Calculated properties

When PuPb3 (space group Pm-3m) is calculated with DFT (r2SCAN), the theoretical E<sub>gap</sub> is 0.00 eV. We ran r2SCAN+U on Ba3Ti2VO8 (space group P-3m1) and found that its K/μ is 1.87, its longitudinal acoustic velocity is 5.45 km/s, its transverse speed of sound is 3.04 km/s, its v<sub>m</sub> is 3.39 km/s, its characteristic Debye temperature Θ is 404 K and its theoretical minimum κ<sub>L</sub> is 1.0 W/mK. When C<sub>8</sub>H<sub>16</sub>Ba<sub>2</sub>O<sub>14</sub> (space group No. 2) is calculated with r2SCAN+rVV10, the ΔE(VB1–VB2) is 0.16 eV. We ran DFT (r2SCAN) on the lanthanum rhodium platinum antimonide La<sub>2</sub>Rh<sub>4</sub>PtSb<sub>3</sub> (space group No. 115) and found that its energy width ΔE of the hyperbolic window is 0.00 eV and its avg. Im ε<sub>inter</sub> for λ from 800 to 2500 nm is 36. We ran r2SCAN+U on the nickel titanium oxide NiTi<sub>2</sub>O<sub>5</sub> (space group No. 15) and found that its electric field gradient V<sub>zz</sub> at Ni is -1.73 ×10²¹ V/m², its η of the EFG at Ni is 0.07, its unsigned quadrupole coupling constant (QCC) of Ni is 6.77 MHz, its highest Ni NQR frequency is 3.39 MHz, its electric field gradient V<sub>zz</sub> at Ti is 1.67 ×10²¹ V/m² and its η of the EFG at Ti is 0.66. We ran DFT (r2SCAN) on ordered Ba<sub>0.5</sub>Sr<sub>0.25</sub>Ca<sub>0.25</sub> (space group No. 47) and found that its energy width ΔE of the hyperbolic window is 0.00 eV and its avg. Im ε<sub>inter</sub> for λ from 800 to 2500 nm is 23. We ran DFT (r2SCAN) on intermetallic Sr<sub>6</sub>In<sub>5</sub>Al (space group No. 65) and found that its lightness (L*) is 80, its CIELAB a* is 5, its CIELAB b* is -6 and its C* value in CIELAB color space is 8. We ran r2SCAN+rVV10 on C2H10ClFeN6O3S2 (space group P-1) and found that its magnetization M is 0.00 μB/atom. When CoIr5 (space group Amm2) is calculated with DFT (r2SCAN), the volume per atom is 13.8 Å3/atom. When the strontium vanadium oxide SrV<sub>2</sub>O<sub>6</sub> (space group No. 21) is calculated with r2SCAN shifted to the HSE06 gap, the threshold energy for direct absorption of 1 per micrometer is 4.48 eV, the theoretical offset of the absorption onset above the band gap is 0.11 eV, the threshold energy for direct absorption of 10 per micrometer is 4.70 eV, the α<sub>dir</sub>(589 nm) is 0.00 per μm and the maximum theoretical PV efficiency for a 0.5-micrometer-thick absorber (direct absorption only) is 0.0 %. When intermetallic MnPt<sub>2</sub> (space group No. 141) is calculated with DFT (r2SCAN), the magnetization M is 0.00 μB/atom. We ran DFT (r2SCAN) on intermetallic Y<sub>2</sub>Ir<sub>2</sub>Ga (space group No. 71) and found that its C44 is 19.7 GPa, its C55 is 35.2 GPa and its C66 is 63.0 GPa. When the zirconium gallium silicide Zr<sub>4</sub>GaSi (space group No. 124) is calculated with DFT (r2SCAN), the ρλ along the worst axis is 16.9 ×10⁻¹⁶ Ω m². We ran DFT (r2SCAN) on the barium yttrium tungsten oxide Ba<sub>3</sub>Y<sub>2</sub>WO<sub>9</sub> (space group No. 164) and found that its ΔE(VB1–VB2) is 0.03 eV. We ran DFT (r2SCAN) on NH4Ge3O4(BO4) (space group P-1) and found that its unsigned quadrupole coupling constant (QCC) of B is 0.232 MHz and its highest B NQR frequency is 0.132 MHz. We ran DFT (r2SCAN) on TiAlGe (space group P4/nmm) and found that its theoretical E<sub>gap</sub> is 0.00 eV.